{"formula": "Mg3Pd4Al2", "sg": "P-3m1", "case": "neutral Al(Pd) center (8-fold site), 36-atom cell, chemical potentials of the pure elements", "xc": "PBEsol", "formation energy E_f [eV]": 1.46}
{"formula": "ordered Ga0.75Al0.25Te0.25Se0.75", "sg": "P3m1", "case": "neutral Va(Se) center (site 1 of 6), 64-atom cell, chemical potentials of the pure elements", "xc": "rVV10", "remark": "doubtful: the cell, or its vacuum, may be too small for this result", "formation energy E_f [eV]": 2.58}
{"formula": "ZrTa2Ir9", "sg": "P4/mmm", "case": "neutral Ir(Ta) center, 24-atom cell, chemical potentials of the pure elements", "xc": "r2SCAN", "formation energy E_f [eV]": 3.93}
{"formula": "Mg2Zn5Te7", "sg": "Imm2", "case": "neutral Mg(Te) center (site 4 of 4), 28-atom cell, chemical potentials of the pure elements", "xc": "LDA", "remark": "doubtful: it includes the strain energy of another functional's geometry", "formation energy E_f [eV]": 3.45}
{"formula": "La8P3Se5", "sg": "R-3m", "case": "neutral Va(Se) center (site 2 of 3), 32-atom cell, chemical potentials of the pure elements", "xc": "r2SCAN+SOC", "remark": "doubtful: it includes the strain energy of another functional's geometry", "formation energy E_f [eV]": 5.16}
{"formula": "Cr5MnSi2", "sg": "P-4m2", "case": "neutral Va(Si) center, 32-atom cell, chemical potentials of the pure elements", "xc": "r2SCAN+rVV10", "formation energy E_f [eV]": 4.00}
{"formula": "CaH12O6Cl2", "sg": "P321", "case": "neutral Va(O) center (4-fold site), 42-atom cell, chemical potentials of the pure elements", "xc": "PBEsol", "formation energy E_f [eV]": 3.49}
{"formula": "RaCdSbF", "sg": "P4/nmm", "case": "neutral Va(Cd) center, 32-atom cell, chemical potentials of the pure elements", "xc": "r2SCAN+rVV10", "remark": "doubtful", "formation energy E_f [eV]": 1.35}
{"formula": "Ru5Pt3", "sg": "Cmm2", "case": "neutral Ru vacancy (next to 4 Pt and 8 Ru), 32-atom cell, Ru-rich", "xc": "optB88-vdW", "remark": "doubtful: it includes the strain energy of another functional's geometry", "formation energy E_f [eV]": 1.15}
{"formula": "Ca5SbP2", "sg": "I4/mcm", "case": "neutral Va(Ca) center (3-fold site), 32-atom cell, chemical potentials of the pure elements", "xc": "LDA", "remark": "doubtful: it includes the strain energy of another functional's geometry", "formation energy E_f [eV]": 2.20}
{"formula": "HfTiZn2", "sg": "Fm-3m", "case": "neutral Hf vacancy, 32-atom cell, from the pure elements", "xc": "MS-B86bl", "remark": "doubtful: it includes the strain energy of another functional's geometry", "formation energy E_f [eV]": 1.91}
{"formula": "Cr2Ru", "sg": "Fd-3m", "case": "neutral He(i) center, 24-atom simulation cell, Ru-rich chemical potentials", "xc": "r2SCAN", "formation energy E_f [eV]": 5.19}
{"formula": "BaLaAuTe3", "sg": "P21/m", "case": "neutral Ba(La) center, 24-atom cell, chemical potentials of the pure elements", "xc": "PBEsol+D3(BJ)", "remark": "doubtful: it includes the strain energy of another functional's geometry", "formation energy E_f [eV]": 0.72}
{"formula": "MgSc2Pd3", "sg": "P4/mmm", "case": "neutral Va(Sc) center, 24-atom cell, chemical potentials of the pure elements", "xc": "r2SCAN", "remark": "doubtful", "formation energy E_f [eV]": 2.76}
{"formula": "Ba2Pd6AuB", "sg": "R-3m", "case": "neutral Pd(Au) center, 40-atom cell, chemical potentials of the pure elements", "xc": "PBEsol", "remark": "doubtful", "formation energy E_f [eV]": 0.65}
{"formula": "IrWO5", "sg": "Amm2", "case": "neutral Va(O) center (next to 1 Ir and 1 W), 28-atom cell, chemical potentials of the pure elements", "xc": "HSE06", "remark": "doubtful: it includes the strain energy of another functional's geometry", "formation energy E_f [eV]": 3.34}